the first intermediate in the aqueous cleavage of the Ga-N bond of Ga(OH)F(H2O)-NHGa(OH)2(H2O) (a cluster model of GaN) by HF2⁻, 3 further explicit waters, etchant at 1 mol/L, a path on which the metal first binds the new group; at this point: with the bond whole and a new group other than water on the metal by B3LYP-D4/C-PCM → Ga–N distance to the leaving group 2.027 Å
Mo3Si (trimolybdenum silicide) [#223], Cr3Si-type structure, in shear on (001) along [110], other stresses relaxed by r2SCAN meta-GGA → shear-induced dilatation at 21% shear strain 1.8 %, shear-induced dilatation at 24.5% shear strain 2.4 %, shear-induced dilatation at 28% shear strain 3.1 %, shear-induced dilatation at 31.5% shear strain 4.0 %, shear-induced dilatation at 35% shear strain 5.1 %
unsupported 6-cation-layer (111) slab cleaved from ferroelectric o-Hf0.5Zr0.5O2 (Pca21), polar axis c, Hf and Zr in alternate planes, with 1 × (OH⁻ added on the positive face and H⁺ added on the negative face), doped with 1 Ge for Hf per 45 Å² cell, dopants in the middle layers by r2SCAN+rVV10 (remark: not checked against measurements; sensitive to the arrangement of H; its sign can depend on which middle layer the dopants took) → Δ[E_vac(+P face) − E_vac(−P face)] on doping 0.27 eV
Sn substituting for one Ru atom at a depth of 0.3 Å in Ru(10-11) by BEEF-vdW on rescaled rev-vdW-DF2 geometries (remark: the same calculation in rev-vdW-DF2 missed its lab check on pure metals) → substitution energy E_sub (Sn from solid α-Sn, Ru to solid Ru) -1.41 eV, ΔE_seg (this site minus the equivalent site at 4.4 Å depth) -2.09 eV
orthorhombic (Pca2_1) Hf0.5Zr0.5O2(111) ferroelectric capacitor with Ru(0001) electrodes at zero bias, 6 cation planes thick, ordered alloy, hcp Ru strained to fit the film, abrupt single-domain model, polarization counted from cubic fluorite, with Pt in place of the metal of the electrode's first plane at its top interface by r2SCAN+rVV10 (remark: not checked against measurements; such voltages were far off in lab checks, mostly with the wrong sign) → V_bi at D = 0 (top electron barrier minus bottom) 0.27 V
a-InGaZnO4 surface at a coverage of 6.9 OH/nm², loss peak (mostly the symmetric C-H stretch of CH3 bonded to C) in the infrared difference spectrum (after less before, reacting groups only, field normal to the surface, 20 cm-1 line width) of the step O-H* + O-ZnEt* → (O)2Zn* + C2H6 (earlier: ZnEt2 binds at O-H and loses Et as C2H6), 1.2 nm² cell by r2SCAN+rVV10 (remark: not checked against measurements; one small patch, and a learned potential made the glass; the product may have lower forms) → per-cell reduction in infrared intensity I_IR, from peak height as a single-line equivalent 4.4 km/mol
bare MgO(100) surface, surface Mg atom (bonded to 5 O, and to O of the adsorbate; 0.1 Å above the adsorbate-free surface's top heavy atom; one of 4 alike) beside intact adsorbed Ti(OiPr)4, coverage 0.57 per nm² by HSE06 ΔSCF on r2SCAN+rVV10 geometries (remark: its lab check passed, but had no case like this; its calibration, in a metal, may not carry over) → BE(Mg 2p3/2) relative to E_vac of the surface prior to adsorption (single-line experimental calibration) 53.81 eV
wurtzite AlN [P63mc], Si on Al's site next to Zr on Al's site, charge +1, spin 1/2, about C1 symmetry, nucleus: N with 1 Si at 1.73 Å, 2 Al at 1.91 to 1.92 Å and 1 Zr at 2.16 Å, 2.16 Å from the atom with the most spin by r2SCAN on HSE06 geometries → ¹⁴N nuclear quadrupole coupling constant -1.07 MHz, local spin population from Voronoi analysis 0.051 electrons
beta-silicon nitride [#176], pair made of the O interstitial and Mg at the Si position, charge -1, spin 1/2, about Cs symmetry, nucleus: Mg with 4 N at 1.91 to 2.22 Å and 1 O at 2.25 Å, part of the defect, 2.25 Å from the atom with the most spin by r2SCAN on HSE06 geometries (remark: the isotropic part lacks core polarization) → isotropic part of the ²⁵Mg hyperfine tensor 2.00 MHz, anisotropic ²⁵Mg hyperfine coupling constant b (A∥ = a + 2b) -0.21 MHz
CCHCC* dissociation to CCCC* + H* on the RuAl(110) surface exposing both Al and Ru by RPBE//rev-vdW-DF2 (remark: not checked against measurements) → energy of reaction with all species adsorbed separately 0.33 eV
hexagonal lanthanum oxide, interstitial Zr diffusion, path: the lowest for long-range travel within one plane, charge +2 by r2SCAN meta-GGA (remark: a rival form or path lies close; not checked against measurements) → pressure derivative of the migration barrier, dE_m/dP 22.9 Å³
clean monoclinic HfO2(-111) slab, Cl atom (in Cl3Si; bonded to Si, and to Hf of the surface; Cl-Si 2.22 Å, Cl-surface Hf 2.67 Å) of the adsorbed product of the step SiCl3* → SiCl2* + Cl* (earlier: Si2Cl6 dissociates at its bond to SiCl3; SiCl3 = trichlorosilyl), coverage 0.76 per nm² by r2SCAN+rVV10 (remark: the product may have lower forms) → vertical distance above the highest heavy atom of the adsorbate-free surface 1.3 Å
TiSi2 [Cmcm], C49 structure, axes a < c < b, in shear on (010) along [100], other stresses relaxed by r2SCAN meta-GGA (remark: past the first instability in r2SCAN) → shear-induced dilatation at 21% shear strain 4.9 %, shear-induced dilatation at 22.8% shear strain 5.5 %, shear-induced dilatation at 24.5% shear strain 6.0 %
reaction Ir(C2H4)2(Cp)* → Ir(C2H4)(Cp)* + C2H4* on Ir(211) precovered with 7.7 NH per nm², 1.82 nm² cell by optB88-vdW//rev-vdW-DF2 (remark: the same calculation in rev-vdW-DF2 missed its lab check on clean surfaces' barriers; the barrier may be too high, as the path starts above the reactants' lowest state; the clean surface was searched harder than the layer; DFT didn't follow the whole path; the clean surface's value is doubtful) → ΔΔE_TS (covered − clean, each vs. gas phase) 3.80 eV
bare α-Al2O3(0001), band of the Si-O stretch of O bonded to three Al and Si (mixed with the symmetric Al-O stretch of O bonded to three Al and Si; one mode per cell) at the reacting site after the step SiMe3(NMe2) → SiMe3* + NMe2*, 1.4 nm² cell by rev-vdW-DF2 (remark: such values missed their lab check in r2SCAN+rVV10; other bonds also changed, which the equation doesn't show; the product may have lower forms; less sure, as it couples to atoms that were held) → harmonic wavenumber 685 cm^-1
Si3H8* dissociating to SiH3SiH2SiH2* + H* on Ni/Si-terminated NiSi(111) at 1.3 iPr-amd/nm², 1.54 nm² cell, iPr-amd: N,N'-diisopropylacetamidinate by optB88-vdW//rev-vdW-DF2 (remark: the same calculation in rev-vdW-DF2 missed its lab check on clean surfaces' barriers; getting through the layer probably has a higher barrier; the clean surface's cell may differ in width) → ΔΔE_TS (covered − clean, each vs. gas phase) 0.10 eV
tetragonal SrTiO3 [I4/mcm], Mo on Ti's site, net spin 1 μB at charge +1 and 2 μB at charge 0 by HISS (remark: depends on the cell's size; may include a distortion of the host itself; such values missed their lab check) → vertical photoionization energy for electron emission from charge state 0 2.04 eV, vertical emission energy for radiative hole capture at charge state 0 2.02 eV
transition state of the gas-phase reaction Hf(N(CH3)2)3Cp + Si(NH2)4 → Hf(N(CH3)2)3(NH2) + Si(NH2)3(cyclo[CHCHCHCHCH]), singlet path; second reactant: a molecular model of an amino group; surface modeled: silicon nitride by ωB97X-D3(BJ) (remark: another of the model's groups binds in the highest saddle, which may lie too low) → interatomic distance R(Hf-C) of the cleaving bond 3.23 Å, Mayer bond index of the breaking Hf···C bond 0.15, interatomic distance R(Si-N) of the cleaving bond 1.80 Å, Mayer bond index of the breaking Si···N bond 0.93, d(Hf–N) of the forming bond 2.34 Å, Mayer bond order between the bond-forming Hf and N atoms 0.51
SiH2SiH2 adsorbed on Ni-terminated δ-Ni2Si(100) (axes b < a < c) precovered with 2.9 PF3 per nm², 1.05 nm² cell by optB88-vdW//rev-vdW-DF2 (remark: the same calculation in rev-vdW-DF2 missed its lab check on clean surfaces; the layer rearranges into a higher form than its reference, and a lower one may exist) → formation energy referenced to gas-phase SiH4 and H2 -2.08 eV, change in adsorption energy relative to the clean surface (positive = weaker binding) 0.17 eV
CuAu-type InGaAs2, interstitial Br diffusion, an ordered alloy, path: the lowest for long-range travel within one plane, charge -1 by r2SCAN meta-GGA (remark: not checked against measurements) → diffusion barrier 1.00 eV, pressure derivative of the migration barrier, dE_m/dP 8.4 Å³, biaxial strain sensitivity of the activation energy for migration, (001) plane, tension positive -67 meV/%, (∂E_m/∂ε)_min over orientations, uniaxial stress along [100] in the tetragonal setting, tension positive -100 meV/%, upper limit over orientations of the change in hopping barrier per unit tensile strain, uniaxially stressed along [100] of the tetragonal cell 34 meV/%
non-crystalline In–Ga–Zn oxide with [In]:[Ga]:[Zn] = 5:1:3, In atom (with a share of the trapped electrons; neighbours O at 2.10, 2.24, 2.25 and 2.33 Å; nearest metal Zn at 2.58 Å; 2.61 Å from the defect) at interstitial H (charge -1; as a hydroxyl; nearest metals In at 2.5 Å, In at 2.6 Å, In at 2.6 Å, Ga at 2.7 Å and Zn at 3.0 Å) by r2SCAN meta-GGA (remark: a learned potential made the glass; it may ionize in a larger cell; metals trap two of the electrons, and in HSE06 such forms are almost never as stable as charge +1) → Δn_s in the atomic sphere relative to the same atom without the defect 0.16
monoclinic zirconia [#14], pair made of Ga at the Zr position and Ga at the Zr position, charge -1, spin 1/2, about C1 symmetry, nucleus: O with 1 Ga at 1.91 Å and 2 Zr at 2.10 to 2.13 Å, 2.77 Å from the atom with the most spin by HSE06 hybrid DFT (remark: this charge is never the stable one) → spin-up minus spin-down p occupation in the atom's PAW sphere 0.015 electrons
amorphous La2Hf2O7, reaction La-O + NH3 → La-NH2 + H-O of one molecule with one La-O bond, at one 2.55 Å bond picked as typical, with the attacked La bonded to 8 O, and the leaving O to 1 Hf and 3 La at angles of 90°, 102° and 103° to the bond, in the product by r2SCAN+rVV10 (remark: a learned potential made the glass; other bonds change too) → Bader charge on La at the site of attack 2.14 e, Bader effective charge of the departing O atom -1.33 e, partial charge (Bader) on the molecule's N -1.55 e, Bader charge q(H) of the transferred atom 0.61 e
amorphous In-Zn oxide (In:Zn = 1:3), O atom (bonded to 1 In and 3 Zn; 2.81 Å from the defect) at interstitial H (charge -1; as H on metal; nearest metals Zn at 1.6 Å, Zn at 1.9 Å, In at 2.2 Å, Zn at 3.0 Å and Zn at 3.1 Å) by r2SCAN meta-GGA (remark: such values missed their lab check; a learned potential made the glass; usually not the lowest form at this charge; the sign means little, as η is near 1) → oxygen-17 quadrupolar coupling C_Q 1.95 MHz, quadrupolar asymmetry 0.98